Calculated properties

La2TiIr3Si4 (space group P-4m2), neutral Si vacancy (site 3 of 3), 30-atom cell by r2SCAN → density of states N(E) averaged over approximately E_F ± 0.4 eV 0.658 states/eV per atom
AgRa2ReS6 (space group No. 225) by OFR2 → density of states N(E) averaged over approximately E_F ± 0.4 eV 0.767 states/eV per atom
SnW2MoS8 (space group No. 25), Sb incorporated on the W sublattice (SbW) (site 1 of 2), 1 in every 4 substituted by rVV10 → density of states N(E) averaged over approximately E_F ± 0.4 eV 0.331 states/eV per atom
In6GaTe4Se3 (space group No. 8), neutral vacancy on the In sublattice (VIn) (site 3 of 6), calculated in a cell of 42 atoms by MS-PBEl → density of states N(E) averaged over approximately E_F ± 0.4 eV 0.351 states/eV per atom
Fe2TlS2 (space group No. 139) by MS0 → density of states N(E) averaged over approximately E_F ± 0.4 eV 0.460 states/eV per atom
MgAu3Cu (space group No. 15), Sn incorporated on the Mg sublattice (SnMg), 1 in every 6 substituted by r²SCAN+rVV10 → density of states N(E) averaged over approximately E_F ± 0.4 eV 0.274 states/eV per atom
MgLa2Ni3Sb4 (space group No. 115) by PBEsol → density of states N(E) averaged over approximately E_F ± 0.4 eV 0.376 states/eV per atom
LaY5Sb6 (space group No. 12), Sr incorporated on the Y sublattice (SrY) (site 3 of 3), 1 in every 15 substituted by PBEsol → density of states N(E) averaged over approximately E_F ± 0.4 eV 0.224 states/eV per atom